Calculated properties

formula	system	method	remark	Hf 4f7/2 BE shift from the substrate signal [eV]
bare, unpassivated (-111) surface of the monoclinic polymorph of HfO₂	surface Hf atom (bonded to 6 O, and to N of the adsorbate; 0.8 Å below the adsorbate-free surface's top heavy atom; one of 2 alike) beside intact adsorbed SiH2(NHtBu)2, adsorption density 0.76 nm⁻²	HSE06 ΔSCF on r2SCAN+rVV10 geometries	its lab check passed, but had no case like this; at best metastable, as a reacted form is lower; less sure for a transition metal in a compound	-0.02